Al$_3$Ga$_2$Mg$_2$(010) surface (C2/m), 10.1 Å thin film
functional: DFT-PBEsol
γ$_{surf}$: 1.0 J m-2

USbSe (P4/nmm), (100) surface, 10.2 Å film
functional: DFT-PBEsol
γ$_{surf}$: 0.9 J m-2